[optPBE-vdW] (010)-oriented orthorhombic AsIn5PSb3 surface [Imm2, no. 44], 8.9-Å-thick slab: computed Eg = 0.51 eV
[HSE06] (110)-oriented orthorhombic zirconium gold carbide Zr3AuC surface [Cmcm, no. 63], 6.5-Å-thick slab: computed Eg = 0.00 eV
[HSE06] IrFe3Ru5 [Imm2]: computed Eg = 0.00 eV
[HSE06] Ti5Rh4Pt [P4/mmm], (110) surface, 6.1 Å film: computed Eg = 0.00 eV